Calculated properties

r2SCAN meta-GGA gives a (11-20)-oriented surface of NiAs-type CoS (No. 194) (top layer CoS, then CoS) a vacuum work function of 5.35 eV. As measured, CoS (P63/mmc) has a work function of 4.21 eV (powder, UPS). r2SCAN meta-GGA gives a (100)-oriented surface of YIrO5 (No. 15) (top layer O, then O and YIrO) a vacuum work function of 6.21 eV.